Calculated properties

trigonal VMo₃Ga₂C₂ (P3m1), neutral point defect Mo_V, 32-atom simulation cell, with respect to the elemental phases by PET-OMat-S (machine-learned potential) → E_f 0.85 eV
tetragonal Hf₂WGa₂ (P4/mbm), (100) face, film thickness 6.9 Å by v2-sregTM → N(E) within ~0.2 eV of EF 0.735 states/eV per atom
tetragonal Hf₂IrRhAs₂ (P4̄m2) by r2SCAN meta-GGA → polycrystalline shear modulus in the Voigt-Reuss-Hill approximation 64.12 GPa, Young's modulus (Voigt–Reuss–Hill average) 171.2 GPa, formation energy referenced to the F4̄3m phases of HfRhAs and HfIrAs 0.649 meV/atom, isotropic Poisson ratio (VRH) 0.335, longitudinal acoustic velocity (polycrystalline average) 4.649 km/s, transverse acoustic velocity vT in polycrystalline form 2.317 km/s
WMo2S5Te (P3m1), neutral W-on-Te antisite, 36-atom cell by r²SCAN+rVV10 → calculated HOMO-LUMO energy gap ΔEHL 0.000 eV
hexagonal Hf₆Sb₂As (P6̄2m), (101̄0) face, film thickness 12.9 Å by r2SCAN meta-GGA → work function 4.01 eV
monoclinic CaZrGe₂O₇ (C2) by DFT (PBEsol) → enthalpy of formation -2.51 eV/atom
monoclinic VSn₂S₄Se₂ (C2/m), 2D slab, 2 monolayers by BEEF-vdW → maximum local spin moment 1.107 μB
Sn3AsTe2 (C2/m), (001) surface, 19.7 Å film by vdW-DF3-opt1 → work function 4.79 eV
hexagonal MgPtSn (P6̄2m), point defect Ni_Pt (next to 3 Mg and 6 Sn), substitution level 1/9 by mBEEF → N(E) within ~0.4 eV of EF 0.335 states/eV per atom
RbNaMg2P2 (P4mm), neutral Rb vacancy, 24-atom cell by HSE06 hybrid DFT → calculated maximum gap around the Fermi energy 1.821 eV, calculated HOMO-LUMO energy gap ΔEHL 0.000 eV, total spin magnetic moment of the cell 1 μB, maximum local spin moment 0.071 μB
monoclinic Pt₅PdGe₂Si (Cm), neutral point defect V_Pt (site 2 of 3), 27-atom simulation cell, with respect to the elemental phases by MACE-MPA-0 (machine-learned potential) → E_f 0.62 eV
trigonal CaPtP (P3̄m1), neutral point defect V_Pt, simulation box of 54 atoms by r²SCAN+SOC (remark: doubtful) → N(E) within ~0.4 eV of EF 0.412 states/eV per atom
tetragonal LiAgCl₂ (P4̄m2) by HSE06 hybrid DFT → calculated maximum gap around the Fermi energy 4.066 eV, calculated HOMO-LUMO energy gap ΔEHL 4.066 eV
LaYPt2 (Amm2), (010) surface, 3.8 Å film by HISS → calculated band gap 0.00 eV
rhombohedral Y₈GaSe₄S₃ (R3̄m) by r²SCAN+D3(BJ) → N(E) within ~0.4 eV of EF 0.332 states/eV per atom
Mg4RhCu3 (P4/mmm), neutral Cu vacancy (site 1 of 3), 32-atom cell by HSE06 hybrid DFT → N(E) within ~0.4 eV of EF 0.332 states/eV per atom
hcp Ag, point defect Nb_Ag, doped with 6.25% niobium by rev-vdW-DF2 → N(E) within ~0.4 eV of EF 0.416 states/eV per atom
tetragonal Fe₅Al₄Si (P4/mmm), (101) face, film thickness 8.3 Å by DFT (PBEsol) (remark: doubtful) → N(E) within ~0.2 eV of EF 0.789 states/eV per atom, near-EF spin polarization -2.21 %, maximum local spin moment 2.732 μB
YCd2BiO6 (R3), neutral H interstitial, 30-atom cell by DFT (PBEsol) → calculated maximum gap around the Fermi energy 1.468 eV, calculated HOMO-LUMO energy gap ΔEHL 0.000 eV
Zn4SnGeO8 (C2/m), neutral Sn-on-Zn antisite (6-fold site), 28-atom cell, from the pure elements by DFT-LDA (remark: doubtful: it includes the strain energy of another functional's geometry) → E_f 2.59 eV
rhombohedral Hf₂ZnC (R3̄m), neutral point defect V_Zn, 28-atom simulation cell, with respect to the elemental phases by PET-OMat-S (machine-learned potential) → E_f 1.74 eV
orthorhombic SrCoO₂Br (Cmcm) by r²SCAN+rVV10 → N(E) within ~0.4 eV of EF 0.096 states/eV per atom, near-EF spin polarization -99.98 %, maximum local spin moment 1.717 μB
In5GaAl2As8 (Pm), neutral In vacancy (site 3 of 5), 32-atom cell, from the pure elements by DFT (PBEsol) (remark: doubtful) → E_f 3.26 eV
orthorhombic LiNd₂O₃H (Immm), (010) face, film thickness 5.5 Å by r2SCAN meta-GGA → maximum local spin moment 2.918 μB